Computed values

crystal	case	functional	remark	initial-state gallium 1s core-electron binding energy minus its mean value in the film without defects [eV]	Ga 1s binding energy shift in the initial-state approximation, relative to the same atom without the defect [eV]
amorphous In-Ga-Zn oxide (In:Ga:Zn = 1:1:2)	Ga atom (bonded to 4 O; 3.32 Å from the defect) at an O vacancy (charge +2; the missing O was bonded to 2 In and 2 Zn; nearest metals Zn at 1.8 Å, In at 2.3 Å, In at 2.3 Å, Zn at 2.8 Å and Ga at 3.3 Å)	r2SCAN	not checked against measurements; a learned potential made the glass; without the cell's charged background, about 0.2 eV higher per unit of positive charge; with the core hole its sign may differ	0.17	0.06
Ga$_{2}$O$_{3}$ in the amorphous state	Ga atom (bonded to 5 O; to 6 O without the defect; 1.86 Å from the defect) at an O vacancy (charge +2; the missing O was bonded to 3 Ga; nearest metals Ga at 1.9 Å, Ga at 1.9 Å, Ga at 2.0 Å, Ga at 3.1 Å and Ga at 3.2 Å)	r2SCAN	not checked against measurements; a learned potential made the glass; without the cell's charged background, about 0.2 eV higher per unit of positive charge; with the core hole its sign may differ	0.08	0.49
a-InGaO (In:Ga = 1:5)	Ga atom (bonded to 4 O; 3.49 Å from the defect) at an O vacancy with one H 4.1 Å away (charge +1; as H on metal; the missing O was bonded to 3 Ga; the metals nearest to the vacant site are Ga at 2.2 Å, Ga at 2.6 Å, Ga at 2.9 Å, Ga at 3.1 Å and Ga at 3.1 Å)	r2SCAN	not checked against measurements; a learned potential made the glass; without the cell's charged background, about 0.2 eV higher per unit of positive charge; with the core hole its sign may differ	-0.17	-0.14
amorphous Ga-Zn oxide (Ga:Zn = 2:1)	Ga atom (with a share of the trapped electrons; neighbours O at 1.88, 1.94, 2.11 and 2.24 Å; nearest metal Ga at 2.46 Å; 1.87 Å from the defect) at an O vacancy (charge 0; the missing O was bonded to 3 Ga; nearest metals Ga at 1.5 Å, Ga at 1.9 Å, Ga at 2.2 Å, Ga at 3.1 Å and Zn at 3.4 Å)	r2SCAN	not checked against measurements; a learned potential made the glass; includes a lasting rearrangement of the glass; with the core hole its sign may differ	0.03	-0.13
a-GaZnO (Ga:Zn = 5:1)	Ga atom (bonded to 4 O; 3.98 Å from the defect) at interstitial H (charge -1; as a hydroxyl; nearest metals Zn at 2.3 Å, Ga at 2.3 Å, Ga at 2.4 Å, Ga at 2.7 Å and Ga at 3.0 Å)	r2SCAN	not checked against measurements; a learned potential made the glass; metals trap two of the electrons; includes a lasting rearrangement of the glass; without the cell's charged background, about 0.2 eV higher per unit of positive charge; with the core hole its sign may differ	0.22	0.16
amorphous In-Ga-Zn-O (In:Ga:Zn = 1:3:2)	Ga atom (bonded to 4 O; 3.55 Å from the defect) at an O vacancy (charge +2; the missing O was bonded to 1 In, 1 Ga and 2 Zn; nearest metals Ga at 1.9 Å, Zn at 2.3 Å, Zn at 2.3 Å, In at 2.8 Å and Zn at 3.4 Å)	r2SCAN	not checked against measurements; a learned potential made the glass; without the cell's charged background, about 0.2 eV higher per unit of positive charge; with the core hole its sign may differ	0.25	-0.02
amorphous Ga-Zn oxide (Ga:Zn = 1:1)	Ga atom (bonded to 4 O; 3.17 Å from the defect) at interstitial H (charge +1; as a hydroxyl; nearest metals Zn at 2.2 Å, Zn at 2.5 Å, Ga at 2.7 Å, Zn at 2.7 Å and Ga at 2.8 Å)	r2SCAN	not checked against measurements; a learned potential made the glass; includes a lasting rearrangement of the glass; without the cell's charged background, about 0.2 eV higher per unit of positive charge; with the core hole its sign may differ	0.40	0.04
amorphous In-Ga-Zn-O (In:Ga:Zn = 1:4:1)	Ga atom (bonded to 4 O; 3.89 Å from the defect) at interstitial H (charge -1; as a hydroxyl; nearest metals Ga at 2.5 Å, Ga at 2.7 Å, In at 2.7 Å, In at 2.7 Å and Zn at 2.8 Å)	r2SCAN	not checked against measurements; a learned potential made the glass; metals trap two of the electrons, and in HSE06 such forms are almost never as stable as charge +1; includes a lasting rearrangement of the glass; without the cell's charged background, about 0.2 eV higher per unit of positive charge; with the core hole its sign may differ	-0.32	-0.01
a-InGaO (In:Ga = 1:2)	Ga atom (bonded to 4 O; 2.88 Å from the defect) at interstitial H (charge +1; as a hydroxyl; nearest metals Ga at 2.4 Å, Ga at 2.5 Å, In at 2.6 Å, Ga at 2.9 Å and In at 3.3 Å)	r2SCAN	not checked against measurements; a learned potential made the glass; includes a lasting rearrangement of the glass; without the cell's charged background, about 0.2 eV higher per unit of positive charge; with the core hole its sign may differ	-0.16	-0.07
amorphous In-Ga-Zn-O (In:Ga:Zn = 5:1:6)	Ga atom (with a share of the trapped electrons; neighbours O at 1.88, 1.91, 2.04 and 2.12 Å; nearest metal In at 2.75 Å; 2.75 Å from the defect) at interstitial H (charge -1; as a hydroxyl; nearest metals Zn at 2.4 Å, Zn at 2.4 Å, Zn at 2.4 Å, Ga at 2.6 Å and In at 2.7 Å)	r2SCAN	not checked against measurements; a learned potential made the glass; it may ionize in a larger cell; metals trap two of the electrons, and in HSE06 such forms are almost never as stable as charge +1; includes a lasting rearrangement of the glass; without the cell's charged background, about 0.2 eV higher per unit of positive charge; with the core hole its sign may differ	-0.30	0.03
amorphous In-Ga oxide (In:Ga = 1:1)	Ga atom (bonded to 4 O; 3.45 Å from the defect) at two interstitial H from a split H2 (charge 0; as one H on metal and a hydroxyl; the metals nearest to either H are In at 1.8 Å, Ga at 2.3 Å, In at 2.7 Å, In at 2.7 Å and In at 2.8 Å)	r2SCAN	not checked against measurements; a learned potential made the glass; with the core hole its sign may differ	0.01	0.00
amorphous In-Ga-Zn oxide (In:Ga:Zn = 1:2:1)	Ga atom (bonded to 5 O; to 4 O without the defect; 3.60 Å from the defect) at an O vacancy holding two H (charge 0; as two H on metals; the missing O was bonded to 2 Ga and 1 Zn; nearest metals Ga at 1.7 Å, Zn at 2.6 Å, Ga at 2.6 Å, Ga at 3.1 Å and Ga at 3.1 Å)	r2SCAN	not checked against measurements; a learned potential made the glass; includes a lasting rearrangement of the glass; with the core hole its sign may differ	0.04	-0.27
non-crystalline InGaZnO$_{4}$ formed by cooling at 3 kelvin per picosecond	Ga atom (with a share of the trapped electrons; neighbours O at 1.85, 1.90 and 1.90 Å; nearest metal Zn at 2.71 Å; 1.59 Å from the defect) at an O vacancy (charge 0; the missing O was bonded to 1 In, 1 Ga and 1 Zn; nearest metals Ga at 1.6 Å, Zn at 1.6 Å, In at 1.9 Å, Ga at 3.5 Å and Ga at 3.6 Å)	r2SCAN	not checked against measurements; a learned potential made the glass; with the core hole its sign may differ	0.43	0.34
a-InGaO (In:Ga = 2:1)	Ga atom (bonded to 6 O; 3.73 Å from the defect) at an O vacancy (charge +2; the missing O was bonded to 4 In; nearest metals In at 2.2 Å, In at 2.4 Å, In at 2.6 Å, In at 2.7 Å and In at 3.5 Å)	r2SCAN	not checked against measurements; a learned potential made the glass; without the cell's charged background, about 0.2 eV higher per unit of positive charge; with the core hole its sign may differ	-0.12	0.18
a-GaZnO (Ga:Zn = 1:2)	Ga atom (bonded to 4 O; 2.63 Å from the defect) at interstitial H (charge -1; as H on metal; nearest metals Ga at 1.7 Å, Zn at 1.7 Å, Ga at 2.6 Å, Zn at 2.9 Å and Zn at 3.3 Å)	r2SCAN	not checked against measurements; a learned potential made the glass; usually not the lowest form at this charge; without the cell's charged background, about 0.2 eV higher per unit of positive charge; with the core hole its sign may differ	-0.37	0.11
amorphous In-Ga-Zn-O (In:Ga:Zn = 3:1:1)	Ga atom (bonded to 4 O; 3.51 Å from the defect) at an O vacancy (charge +2; the missing O was bonded to 2 In and 1 Ga; nearest metals Ga at 1.8 Å, In at 2.0 Å, In at 2.5 Å, In at 3.4 Å and Zn at 3.5 Å)	r2SCAN	not checked against measurements; a learned potential made the glass; includes a lasting rearrangement of the glass; without the cell's charged background, about 0.2 eV higher per unit of positive charge; with the core hole its sign may differ	0.21	0.25